Simulation summary

At the GGA-PBE level, fluorite-type CoSi2 (remark: doubtful) shows an electronic DOS in a window of about ±0.4 eV centered on the Fermi energy of 0.381 states/eV per atom. At the GGA-PBE level, the (11-20) surface of Ir-Co compound IrCo [R-3m] (9.2 Å film) (remark: doubtful: it includes the strain energy of another functional's geometry) shows a surface formation energy of 2.93 J/m2.